tetragonal Ti$_2$Pt$_2$InBi (1 1 0) surface (I$\bar{4}$2d), 4.4 Å thick layer
functional: rMS-RPBEl
remark: doubtful: it includes the strain energy of another functional's geometry
surface energy: 1.34 J/m²

Y3RuIn3Ge2 (P-62m), (10-10) surface, 18.8 Å film
functional: DFT (PBEsol)
surface energy: 1.22 J/m²

orthorhombic In$_3$GaP$_3$Sb (0 1 0) surface (Amm2), 20.9 Å thick layer
functional: r2SCAN+SOC
remark: doubtful: it includes the strain energy of another functional's geometry
surface energy: 0.75 J/m²

monoclinic CuCd$_2$GaS$_4$ (0 1 0) surface (Cm), 3.9 Å thick layer
functional: DFT-LDA
remark: doubtful: it includes the strain energy of another functional's geometry
surface energy: 0.42 J/m²

monoclinic Ta$_3$NbV (1 0 0) surface (C2/m), 6.6 Å thick layer
functional: r2SCAN+SOC
remark: doubtful: it includes the strain energy of another functional's geometry
surface energy: 2.78 J/m²

orthorhombic SrNiAl$_2$ (1 1 0) surface (Cmcm), 7.7 Å thick layer
functional: PET-OMat-S (machine-learned potential)
surface energy: 0.89 J/m²

monoclinic RbSb (0 1 0) surface (P2$_1$/c), 14.3 Å thick layer
functional: SevenNet-0 (machine-learned potential)
surface energy: 0.19 J/m²

PbO2 (Pnma), (001) surface, 14.1 Å film
functional: BEEF-vdW
remark: doubtful: it includes the strain energy of another functional's geometry
surface energy: 0.84 J/m²

orthorhombic NbW$_2$Mo$_4$ (1 1 0) surface (Fmmm), 6.4 Å thick layer
functional: PET-MAD-S 1.6 (machine-learned potential)
surface energy: 3.29 J/m²

Bi3AsSe3 (P21/m), (010) surface, 6.3 Å film
functional: DFT (r2SCAN)
surface energy: 0.52 J/m²

tetragonal Ta$_2$AuAl (1 0 0) surface (I4/mmm), 7.8 Å thick layer
functional: hybrid DFT (HSE06)
remark: doubtful: it includes the strain energy of another functional's geometry
surface energy: 2.36 J/m²

triclinic Cr$_5$NiS$_8$ (1 0 0) surface (P$\bar{1}$), 10.1 Å thick layer
functional: vdW-DF-cx
remark: not the ground state; doubtful: it includes the strain energy of another functional's geometry
surface energy: 0.60 J/m²

Ru4GeSi3 (P4/mmm), (110) surface, 4.1 Å film
functional: DFT (r2SCAN)
surface energy: 1.77 J/m²

HfTaN (P4/nmm), (100) surface, 8.2 Å film
functional: MACE-MPA-0 (machine-learned potential)
surface energy: 2.25 J/m²

rhombohedral La$_4$Zn$_2$In (0001) surface (R$\bar{3}$m), 8.4 Å thick layer
functional: BEEF-vdW
remark: doubtful: it includes the strain energy of another functional's geometry
surface energy: 0.74 J/m²

tetragonal Hf$_4$TiN$_5$ (0 0 1) surface (I4/m), 8.9 Å thick layer
functional: DFT (PBEsol)
surface energy: 1.68 J/m²

BiAlO3 (Pnma), (100) surface, 5.4 Å film
functional: DFT (PBEsol)
surface energy: 0.78 J/m²

CrB-type niobium monoboride (1 0 0) surface, 8.2 Å thick layer
functional: DFT (r2SCAN)
surface energy: 4.03 J/m²

B20 PdAl (1 1 0) surface, 13.7 Å thick layer
functional: DFT (PBEsol)
surface energy: 1.95 J/m²

Ti2WB2 (P4/mbm), (100) surface, 12.0 Å film
functional: DFT (r2SCAN)
surface energy: 3.52 J/m²

orthorhombic Cu$_3$AsSe$_4$ (0 1 0) surface (Pmn2$_1$), 13.4 Å thick layer
functional: DFT-LDA
remark: doubtful: it includes the strain energy of another functional's geometry
surface energy: 0.43 J/m²

La3Cu (Pnma), (100) surface, 3.5 Å film
functional: DFT (PBEsol)
surface energy: 1.08 J/m²

monoclinic CsRb$_2$LaF$_6$ (0 1 0) surface (C2/m), 10.5 Å thick layer
functional: vdW-DF3-opt1
remark: doubtful: it includes the strain energy of another functional's geometry
surface energy: 0.29 J/m²

YPd3Au4 (I4/mmm), (100) surface, 4.1 Å film
functional: DFT (PBEsol)
surface energy: 1.41 J/m²

orthorhombic Ba$_2$CdSb$_2$ (1 0 0) surface (Cmc2$_1$), 9.7 Å thick layer
functional: DFT-LDA
remark: doubtful: it includes the strain energy of another functional's geometry
surface energy: 0.71 J/m²

tetragonal CaRuCoSi$_2$ (1 0 0) surface (I$\bar{4}$m2), 6.0 Å thick layer
functional: HSEsol
remark: doubtful: it includes the strain energy of another functional's geometry
surface energy: 2.20 J/m²

HfTiMoCo (F-43m), (110) surface, 8.8 Å film
functional: rev-vdW-DF2
remark: doubtful: it includes the strain energy of another functional's geometry
surface energy: 2.46 J/m²

TiAuZn2 (F-43m), (110) surface, 6.6 Å film
functional: DFT (PBEsol)
surface energy: 1.49 J/m²

rhombohedral CoRhF$_6$ (11$\bar{2}$0) surface (R$\bar{3}$), 12.4 Å thick layer
functional: DFT (r2SCAN)
remark: doubtful: the reference from which the result counts may be unsound
surface energy: 0.79 J/m²

rhombohedral Fe$_4$Ni (0001) surface (R$\bar{3}$m), 10.0 Å thick layer
functional: MACE-MPA-0 (machine-learned potential)
surface energy: 2.08 J/m²

Ir2Rh (P-3m1), (0001) surface, 13.2 Å film
functional: PET-OMAD-S (machine-learned potential)
surface energy: 2.59 J/m²

Pb4Cd2Se5Te (P-3m1), (10-10) surface, 7.4 Å film
functional: optB88-vdW
surface energy: 0.51 J/m²